Simulation summary

formula  space group  case  theory  remark  result
Ag-Al compound AgAl  -  thin film exposing the (11-20) face, ca. 9 Å thick  DFT-PBE  -  work function 4.1 eV
Ni-Au-Ag compound Ni2AuAg  C2/m, no. 12  -  DFT (LDA)  -  magnetic moment per atom 0.2 μ_B/atom
ordered HgSe0.5Te0.5(11-20)  P3m1, no. 156  9.1-Å-thick slab  HSEsol  -  calculated minimum direct band gap 1.297 eV
Ga3Al3PSb5  P3m1  Sn substituting for Al (site 2 of 3), 1 in 9  DFT (LDA)  -  calculated gap between the highest occupied and lowest unoccupied levels 0.000 eV
ordered Na0.5Li0.5Cl  R-3m, no. 166  -  DFT-PBEsol  -  length of lattice vector a 3.758 Å; c-axis lattice parameter 18.66 Å; ρ 2.201 g cm⁻³; mean nearest-neighbour distance 2.631 Å; min. internuclear distance 2.590 Å
monoclinic KO3Cl(010)  P21/m, no. 11  11.2-Å-thick slab  SevenNet-l3i5 (machine-learned potential)  -  surface energy γ 0.2 J/m^2
In2CO  P3m1, no. 156  -  SevenNet-l3i5 (machine-learned potential)  without LO-TO splitting  highest optical phonon frequency at Γ 593 1/cm
Al8As7Bi  Pmm2, no. 25  -  DFT-PBEsol  -  length of lattice vector a 4.078 Å; b lattice parameter 8.163 Å; c-axis lattice parameter 11.50 Å